Calculated properties

We ran LDA on the (100) surface of Sc5GaTe4 (I4/m) (9.1 Å film) (remark: doubtful: it includes the strain energy of another functional's geometry) and found that its surface energy is 1.0 J/m². We ran HSE06+D3(BJ) on ZrTiSnS6 (R3) and found that its electron effective mass is 0.71 electron masses. When the (001) CsBF4 surface (Pnma) (film 11.5 angstroms in thickness) is calculated with r2SCAN+D3(BJ)-ATM+SOC (remark: doubtful: it includes the strain energy of another functional's geometry), the surface energy is 0.2 J/m². When the (010) LaTl5Te4 surface (C2/m) (film 4.6 angstroms in thickness) is calculated with PBEsol, the surface energy is 0.3 J/m². We ran SOGGA on a Si atom occupying a Ga lattice site (SiGa) in ordered Ba0.5Sr0.5PdGa (P-3m1) (1/8 substitution) and found that its density of states within about 0.4 eV of the Fermi level is 0.735 states/eV per atom. We ran r2SCAN+D3(BJ) on a neutral vacant Sn site (VSn) (site 4 of 5) in Mg3Sn5O8 (Pm) (32-atom host supercell, chemical potentials taken from the elemental phases) and found that its formation energy is 2.2 eV. When an In atom occupying a Ti lattice site (InTi) (site 2 of 2) in La4Ti3O12 (R-3) (1/6 substitution) is calculated with r2SCAN+D3(BJ), the net spin moment of the cell is 1 μB and the largest spin moment on one atom is 0.288 μB. When MgF2 (P42/mnm) is measured, the band gap is 12.0 eV. When α-PbO2-type MgF2 is calculated with TASK, the calculated band gap is 11.1 eV. When a (001)-oriented film of Rh2B (around 8 angstroms thick, outermost rhodium swapped out for palladium) is calculated with PBEsol, the density of states within about 0.2 eV of the Fermi level is 0.702 states/eV per atom. When Cr substituting for Cu in SrCuF4 (I4/mcm) (1 in 4) is calculated with DD-RSH-CAM, the calculated gap between filled and empty levels is 7.894 eV, the net spin moment of the cell is 7 μB and the largest spin moment on one atom is 3.350 μB. When Cs2CeCl6 (phase not stated) is measured, the formation enthalpy is -1974.1 kJ/mol (298 K). When Cs2CeCl6 (P-3m1) is calculated with SCAN (remark: doubtful: it includes the strain energy of another functional's geometry), the formation energy is -2.4 eV per atom. When a Ge atom occupying an Al lattice site (GeAl) in In2AlSb3 (Cmc2_1) (1/4 substitution) is calculated with AM05, the density of states within about 0.4 eV of the Fermi level is 0.361 states/eV per atom. When Au3In5Sb (Imm2) is calculated with PET-OMAD-S (machine-learned potential), the bulk modulus is 70 GPa. When the (0001) Co3Ga2Al2 surface (R-3m) (film 6.4 angstroms in thickness) is calculated with LDA, the density of states within about 0.2 eV of the Fermi level is 0.668 states/eV per atom. We ran r2SCAN on a neutral Ti-on-Y antisite defect (TiY) (site 1 of 2) in Y3TiGa12 (P4/mmm) (32-atom host supercell, chemical potentials taken from the elemental phases) and found that its formation energy is 1.1 eV. When a 2D sheet of AuPS2 (Pm) (2L) is calculated with MS-PBEl, the calculated smallest direct gap is 1.070 eV.